| compound | system | method | remark | 0 K bond dissociation energy [eV] |
|---|---|---|---|---|
| gas-phase dissociation Zr(OiPr)4 → Zr(OiPr)3 + OiPr | - | r2SCAN-D4//ωB97X-D3(BJ) | not checked against measurements | 4.71 |
| cleavage of the SnH–F bond in gas-phase SnHF | - | PBE0-D3(BJ)//ωB97X-D3(BJ) | not checked against measurements | 4.80 |
| gas-phase CrO(OH) fragmentation yielding CrO and OH | - | CCSD(T)//ωB97X-D3(BJ) | not checked against measurements; some of this molecule's thresholds have a large triples correction | 4.83 |
| gas-phase dissociation iPrOH → CH3CH(CH2)OH + H | parent molecule: isopropanol | ωB97M-V//ωB97X-D3(BJ) | not checked against measurements | 4.33 |